Simulation summary

HfPdO3(11-20) slab (R-3), 8.2 Å film
functional: PET-OMat-S (machine-learned potential)
remark: doubtful: the cells may differ in a second way, such as a distortion that only some of them made, so their differences needn't come from the stated change
surface energy: 0.31 J/m2

Ni2Cu5 (C2/m)
functional: DFT-PBE
volume: 11.7 Å³/atom